Calculated properties

LDA predicts that Se replacing Te (Se_Te) in Bi1 La1 Te1 (space group No. 129) (sublattice concentration 1/8) has a substitution energy of -0.41 eV.
LDA gives In replacing Zn (In_Zn) (next to 6 Cu, 2 Pd and 4 Zn) in Cu5 Pd1 Zn6 (space group No. 12) (sublattice concentration 1/18) (remark: doubtful: it includes the strain energy of another functional's geometry) a substitution energy of 0.33 eV.
r²SCAN gives Sb substituting for Ge (site 1 of 5) in Sn5Ge5Si2 (space group P3m1) (1 in 15) (remark: doubtful) a substitution energy of 0.57 eV.
SevenNet-l3i5 (machine-learned potential) predicts that Li replacing Au (Li_Au) (next to 2 Au and 10 Ni) in Au3 Ni13 (space group No. 38) (sublattice concentration 1/6) has a substitution energy of -0.93 eV.
PBEsol predicts that Zn replacing Si (Zn_Si) in O2 Si1 (space group No. 182) (sublattice concentration 1/12) has a substitution energy of 9.35 eV.
PET-OMAD-S (machine-learned potential) predicts that Pb replacing In (Pb_In) (site 3 of 6) in As1 In6 Sb5 (space group No. 1) (sublattice concentration 1/18) has a substitution energy of 0.66 eV.
PBEsol gives Hf replacing Zr (Hf_Zr) in Ir2 Pd1 Zr1 (space group No. 123) (sublattice concentration 1/8) a substitution energy of -0.15 eV.
PBEsol predicts that Tl replacing In (Tl_In) in In2 N3 Ti5 (space group No. 166) (sublattice concentration 1/8) has a substitution energy of 0.47 eV.
r2SCAN+D4 predicts that Cd substituting for Zn in SrCa2Zn2 (space group P4/mbm) (1 in 12) has a substitution energy of -0.22 eV.
PBEsol predicts that As substituting for Ge (site 2 of 7) in SnGe6 (space group Imm2) (1 in 24) (remark: doubtful: it relaxed to a cell whose proportions differ from the given one's by over 8%) has a substitution energy of 0.49 eV.
r2SCAN+SOC predicts that In replacing Tl (In_Tl) (site 2 of 2) in Au1 Sb1 Tl1 (space group No. 33) (sublattice concentration 1/8) (remark: doubtful: it includes the strain energy of another functional's geometry) has a substitution energy of -0.18 eV.
HSE06 gives Pt replacing Ir (Pt_Ir) (9-fold site) in Ir5 Sn7 (space group No. 107) (sublattice concentration 1/15) a substitution energy of -0.34 eV.